[r²SCAN+rVV10] ScVS2Se2 in P3m1, neutral S on the Se site (S_Se) (next to 3 Sc), 24-atom supercell: density of states within about 0.4 eV of the Fermi level = 0.364 states/eV per atom, spin polarisation near the Fermi level = 11.20 %, net spin moment of the cell = 3.445 μB, largest spin moment on one atom = 0.935 μB
[DFT-PBE] InBP2 in R3m, substitutional C impurity at the P site (CP) (3-fold site), -1% biaxial strain in the (0001) plane (indexed on the ordered cell), 1 in 14: density of states within about 0.4 eV of the Fermi level = 0.182 states/eV per atom
[DFT-r2SCAN] filled skutterudite LaOs4As12, neutral missing Os atom (VOs), 34-atom supercell: density of states within about 0.4 eV of the Fermi level = 0.184 states/eV per atom
[WC] ZrVSi4 in F222: density of states within about 0.4 eV of the Fermi level = 0.336 states/eV per atom